Calculated properties

With PBE+D3(BJ), we obtain for Pt3Se5Te (space group P3m1, No. 156) a density of states N(E) averaged over approximately E_F ± 0.4 eV of 0.295 states/eV per atom.

Calculations on a neutral missing Cr atom (v_Cr) (site 3 of 3) in Cr2O2Se2Zn (space group Cm, No. 8) (28-atom supercell) with DFT-PBEsol (remark: doubtful: the moment doesn't fit the electron count, so bands are partly filled on this k-mesh) yield a calculated gap between the highest occupied and lowest unoccupied levels of 0.000 eV.

Calculations on a (010) slab of Ta2W (space group Fmmm, No. 69) (thickness t = 11.5 Å) with DFT-PBE (remark: doubtful: it includes the strain energy of another functional's geometry) yield an E_surf of 2.8 J m⁻².

With PBE+D3(BJ), we obtain for a 2D slab of 3R-MoSSe (space group R3m, No. 160) (3 layers thick) (remark: doubtful) an ionization potential (IP) of 3.9 eV.